First-principles data

At the HISS level, an N vacancy near the interface of SiO2 on Si3N4 (model 2) (4.9 Å into the amorphous Si3N4 from interface 2, at a site bonded to 3 Si) (remark: one site in one model; a metastable level in HSE06; not converged with the cell's size; the same calculation in HSE06 missed its lab check) shows a transition level above valence band of amorphous Si3N4 (+1/0) of 3.28 eV, a transition level above valence band of amorphous Si3N4 (0/-1) of 2.51 eV and a transition level above valence band of amorphous Si3N4 (-2/-3) of 3.65 eV.